Computed values

tetragonal YC2 (#139) was studied in DFT-PBEsol, where its density of states within about 0.4 eV of the Fermi level equals 0.251 states/eV per atom.

Within DFT-PBEsol, a neutral Zn-on-Rh antisite defect in Ge1 Mg1 Rh4 Zn2 (#123) (32-atom supercell) is found to have a density of states within about 0.4 eV of the Fermi level of 0.244 states/eV per atom.

Within r²SCAN+SOC, As1 Sc5 Te5 (#12) is found to have a density of states within about 0.4 eV of the Fermi level of 0.404 states/eV per atom.

A neutral C vacancy defect (site 3 of 3) in C8 Ta5 Ti3 (#21) (32-atom supercell) was studied in DFT-r2SCAN, where its density of states within about 0.4 eV of the Fermi level equals 0.288 states/eV per atom.